Simulation summary

1. ordered Ba₀.₇₅Sr₀.₂₅ (Cmcm, orthorhombic), (001) slab, 10.3 Å thin film: HSE12s (remark: doubtful: it includes the strain energy of another functional's geometry) surface energy γ 0.31 J m⁻²
2. Au5Ag6Ga (Immm), (001) surface, 11.9 Å film: PBEsol surface energy γ 1.15 J m⁻²
3. CuSn₂ (Pnma, orthorhombic), (100) slab, 10.7 Å thin film: PET-OMAD-S (machine-learned potential) surface energy γ 0.63 J m⁻²
4. Ga₆SbAs₅ (P31m, trigonal), (101̄0) slab, 12.1 Å thin film: r2SCAN surface energy γ 0.61 J m⁻²
5. Sr₂PbGe₂ (Cmmm, orthorhombic), (100) slab, 8.1 Å thin film: r2SCAN surface energy γ 0.79 J m⁻²
6. AgCu₉ (C2/m, monoclinic), (100) slab, 16.2 Å thin film: r2SCAN+D4 (remark: doubtful: it includes the strain energy of another functional's geometry) surface energy γ 2.08 J m⁻²
7. Ag2ClBr (Fmm2), (100) surface, 11.2 Å film: LDA (remark: doubtful: it includes the strain energy of another functional's geometry) surface energy γ 0.18 J m⁻²
8. Zr₃NbN₄ (R3̄m, rhombohedral), (112̄0) slab, 6.4 Å thin film: HISS (remark: doubtful: it includes the strain energy of another functional's geometry) surface energy γ 2.88 J m⁻²
9. Pt₂Cu₃Al₂ (R3m, rhombohedral), (112̄0) slab, 6.9 Å thin film: PBEsol surface energy γ 1.69 J m⁻²
10. Sc₃GaO (P6₃/mmc, hexagonal), (101̄0) slab, 21.0 Å thin film: r2SCAN surface energy γ 1.33 J m⁻²
11. TiMnCoGe (F4̄3m, cubic), (110) slab, 4.1 Å thin film: PBEsol+SOC (remark: doubtful) surface energy γ 2.18 J m⁻²
12. Ca₃Rh (Pnma, orthorhombic), (100) slab, 7.6 Å thin film: LDA (remark: doubtful: it includes the strain energy of another functional's geometry) surface energy γ 0.87 J m⁻²
13. YAu₃Ga₂ (C2/m, monoclinic), (100) slab, 22.9 Å thin film: TM (remark: doubtful: it includes the strain energy of another functional's geometry) surface energy γ 1.35 J m⁻²
14. Rb₃AuI₂ (I4/mmm, tetragonal), (100) slab, 10.2 Å thin film: PET-MAD-S 1.6+D3(BJ) (machine-learned potential) surface energy γ 0.26 J m⁻²
15. Li₂BaGeO₄ (I4̄2m, tetragonal), (100) slab, 8.1 Å thin film: r2SCAN surface energy γ 0.91 J m⁻²
16. Ta5Cr (C2/m), (100) surface, 9.7 Å film: PBEsol surface energy γ 2.69 J m⁻²
17. Cs₂KCrBr₆ (Fm3̄m, cubic), (110) slab, 11.8 Å thin film: SevenNet-0 (machine-learned potential) surface energy γ 0.11 J m⁻²
18. SrO (P63/mmc), (10-11) surface, 14.9 Å film: rVV10 (remark: doubtful: it includes the strain energy of another functional's geometry) surface energy γ 1.17 J m⁻²
19. USi (Pnma), (010) surface, 5.2 Å film: SevenNet-l3i5 (machine-learned potential) surface energy γ 1.24 J m⁻²
20. CsLiI2 (Immm), (100) surface, 11.7 Å film: PET-OMat-S (machine-learned potential) surface energy γ 0.12 J m⁻²
21. VMoRu (P4/nmm), (100) surface, 7.5 Å film: r2SCAN surface energy γ 3.07 J m⁻²
22. Ta₂MoCo₉ (P3̄m1, trigonal), (0001) slab, 6.2 Å thin film: EAM (force field) surface energy γ 2.22 J m⁻²
23. Ti₃Ga₂N (P4₁32, cubic), (001) slab, 6.8 Å thin film: r2SCAN surface energy γ 2.15 J m⁻²
24. Ti₃Pd₄In₂ (P3̄m1, trigonal), (101̄0) slab, 7.7 Å thin film: MACE-MPA-0 (machine-learned potential) surface energy γ 1.40 J m⁻²